Calculated properties

CCSD(T)//PBE0-D3(BJ) gives the gas-phase reaction WF6 + H2O → WF5(OH) + HF (remark: not checked against measurements; the barrier from the reactants' complex may be much higher) an activation enthalpy at 298 K (one step, from separated reactants) of 78.5 kJ/mol.
PBEsol gives polar orthorhombic (Pca21) ZrO$_2$ with Si on 6.25% of the cation sites ((111) film, -1% biaxial strain, Zr$_{30}$Si$_2$O$_{64}$ SQS cell, homogeneous polarization switching via Pbcm with O crossing the cation planes) (remark: the same calculation in r2SCAN+rVV10 missed its lab check; real films switch at far lower fields) an intrinsic coercive field from the path's steepest slope (forward) of 24.6 MV/cm and an intrinsic coercive field from the path's steepest slope (backward) of 15.3 MV/cm.
r²SCAN ΔSCF on r²SCAN+rVV10 geometries gives a surface Al atom (bonded to 3 O, and to F of the adsorbate; 0.7 Å above the adsorbate-free surface's top heavy atom; one of 2 alike) beside reacted MoF6 (split into F4Mo (on Al and O) and 2 × F (on Al)) on bare α-Al$_2$O$_3$ (0001) substrate (adsorption density 0.73 nm⁻²) (remark: its lab check passed, but had no case like this; its calibration, in a metal, may not carry over; other products may be lower) a core-level Al 2p3/2 binding energy (from the vacuum level of the adsorbate-free surface, calibrated to one measured line) of 78.88 eV.
HSE06 predicts that an O atom (bonded to 2 Si at 1.65 to 1.71 Å with an angle of 142°; 2.9 Å from the defect's centre; 1.2 Å into the amorphous SiO2 from the Si/SiO2 interface at the channel's upper face) at a Si dangling bond (backed by three Si) (charge 0; spin moment 1 μB; 1.1 Å into the Si from the Si/SiO2 interface at the channel's upper face) in a stack of HfO$_2$ on (001) Si with a nitrided SiO$_2$ IL (remark: one small model of the interface) has an intrinsic-atomic-orbital (IAO) charge of O (ground state) of -0.89 e.
optB88-vdW//rev-vdW-DF2 predicts that the bond-breaking step N$_2$H$_4$* → NH$_2$NH* + H* on fluorine-precovered iridium (111), 13.6 F nm⁻² (in-plane cell area 1.03 nm²) (remark: the same calculation in rev-vdW-DF2 missed its lab check on clean surfaces' barriers; any barrier to entering the layer is left out) has an energy of the transition state relative to the gas-phase reactant of -2.12 eV.
a collision-limit estimate on CCSD(T)//PBE0-D3(BJ) predicts that the gas-phase reaction WF6(PMe3) → WF6 + PMe3 (remark: not checked against measurements) has a log10 of an upper bound on the high-pressure rate constant in s⁻¹ (200 °C) of 12.0 and a log10 of an upper bound on the high-pressure rate constant in s⁻¹ (300 °C) of 13.0.
transition-state theory on optB88-vdW//r²SCAN+rVV10 gives the reaction [C4H9S]* + Mo(MeCp)(CO)2(NO) → [C4H9S]Mo(MeCp)(CO)(NO)* + CO (Mo(MeCp)(CO)2(NO) = dicarbonyl(methylcyclopentadienyl)(nitrosyl)molybdenum) at a full inhibitor layer of butanethiol (bound by BuSH → C4H9S* + ½ H2; 5.9 per nm²), less one molecule per cell, on bare Mo(110) surface (supercell area 1.54 nm², p$_{gas}$ = 10 Pa) (remark: not checked against measurements; from a constrained structure, not a true saddle; other bonds change too; the top may be a constrained point on the way into the layer; with estimated vibrations) a log10 of the net rate per site in s⁻¹, ignoring competing reactions (150 °C) of -22.5, a log10 of the net rate per site in s⁻¹, ignoring competing reactions (250 °C) of -19.0 and a log10 of the net rate per site in s⁻¹, ignoring competing reactions (350 °C) of -16.7.
harmonic transition-state theory on RPBE//rev-vdW-DF2 predicts that the reaction W((CH3)3CN)2(N(CH3)2)* → W((CH3)3CN)2* + N(CH3)2* on Si-terminated tetragonal WSi2(112) (remark: the barrier may be too low, as DFT didn't follow the whole path) has a log10 of the forward rate constant in s⁻¹ (200 °C) of 12.4, a log10 of the forward rate constant in s⁻¹ (300 °C) of 12.6, a log10 of the forward rate constant in s⁻¹ (400 °C) of 12.8 and a log10 of the backward rate constant in s⁻¹ (300 °C, per site at unit coverages) of 1.6.
r²SCAN+rVV10 gives an unsupported 5-cation-layer Hf$_{0.5}$Zr$_{0.5}$O$_2$ (101) slab cleaved from the tetragonal P42/nmc phase ((hkl) in the 3.6 × 3.6 × 5.2 Å cell setting, Hf/Zr ordered in alternate planes, in-plane ε$_{xx}$ = ε$_{yy}$ = -1.5%, no adsorbates) (remark: not checked against measurements) a mean bond length in cation layer 1 (counted from the polarization's positive face) of 2.163 Å, a mean bond length in cation layer 2 (counted from the polarization's positive face) of 2.157 Å, a mean bond length in cation layer 3 (counted from the polarization's positive face) of 2.156 Å, a mean bond length in cation layer 4 (counted from the polarization's positive face) of 2.156 Å and a mean bond length in cation layer 5 (counted from the polarization's positive face) of 2.163 Å.
r²SCAN+rVV10 gives the 8-formula-unit perovskite CaTiO$_3$ cell containing 2 Ga in place of Ti and 1 vacant O site (configuration: lowest-energy found, stress: none, space group: Pm, axes: pseudocubic (a ≤ b ≤ c)) (remark: not checked against measurements) a lattice constant a of 3.797 Å, a lattice constant b of 3.805 Å, a lattice constant c of 3.813 Å, a volume per formula unit of 55.08 Å³, a mean bond angle at the anions that join octahedra of 154.1 degrees and a largest deviation of a cell angle from 90° of 0.8 degrees.
LAK + Boltzmann transport with a constant mean free path predicts that ZrB12 [Fm-3m] (r2SCAN structure) (remark: the same calculation in r2SCAN missed its lab check) has an apparent carrier density from the size of the mean Hall coefficient at 295 K of 2.72 ×10²² cm⁻³ and a Hall mobility at 295 K per nm of mean free path of 1.74 cm²/(V s).
r²SCAN+rVV10//rev-vdW-DF2 gives HCN adsorbed on Si-terminated IrSi(011) (axes b < a < c) (remark: the same calculation in rev-vdW-DF2 missed its lab check on binding energies) a harmonic free energy of adsorption at 10 Pa (200 °C) of -0.31 eV, a harmonic free energy of adsorption at 10 Pa (300 °C) of -0.05 eV and a harmonic free energy of adsorption at 10 Pa (400 °C) of 0.20 eV.
r²SCAN+rVV10 gives Zr adatom on freestanding 1H-MoS$_2$ (monolayer) with one Mo atom substituted by Nb (at the saddle point for penetration through the sheet) a shortest Zr-Nb distance of 2.88 Å and a deformation energy of the sheet of 7.85 eV.
HSE06 on r²SCAN geometries gives a Ga atom (bonded to 4 O; 3.75 Å from the defect) at interstitial H (charge +1; as a hydroxyl; nearest metals Ga at 2.4 Å, In at 2.7 Å, Ga at 2.8 Å, Zn at 2.9 Å and Ga at 2.9 Å) in amorphous InGaZnO$_4$ with a low mass density of 5.53 g cm⁻³ (remark: such values missed their lab check; a learned potential made the glass) a quadrupole coupling C_Q of ⁷¹Ga of -11.2 MHz.
transition-state theory on HSE06-D3(BJ)//r²SCAN+rVV10 gives the reaction SiHCl3(g) → SiHCl2* + Cl* (dissociative adsorption) at the two atoms of one dimer (bare Ge and bare Ge) on otherwise H-covered Si0.5Ge0.5(001)-2×1, strained to the lattice of Si (−2.0%) (2.36 nm² cell) (remark: r2SCAN+rVV10 missed its lab check on barriers; one random arrangement of the alloy) a log10 of the rate of crossing the barrier in s⁻¹ (from the gas at 1 Torr, per free site, 400 °C) of 1.3, a log10 of the rate of crossing the barrier in s⁻¹ (from the gas at 1 Torr, per free site, 600 °C) of 1.3, a log10 of the rate of crossing the barrier in s⁻¹ (from the gas at 1 Torr, per free site, 800 °C) of 1.3, a log10 of the rate of crossing the barrier in s⁻¹ (from the gas at 1 Torr, per free site, 1000 °C) of 1.4, a log10 of the rate constant of crossing the barrier in s⁻¹ (from the adsorbed state, 400 °C) of 8.0 and a log10 of the rate constant of crossing the barrier in s⁻¹ (from the adsorbed state, 600 °C) of 8.8.
RPBE on rescaled r²SCAN geometries gives a suspended (100)-oriented film, 0.68 nm in thickness, of Mo-Al compound Mo$_3$Al [Pm$\bar{3}$n] (5 atomic layers thick, with two Al/Mo-terminated surfaces) (remark: not checked against measurements) an excess energy over the bulk crystal (0 K, surplus atoms referred to Al metal) of 0.669 eV/atom and an excess energy per nominal surface area (0 K, surplus atoms referred to Al metal) of 2.37 J/m².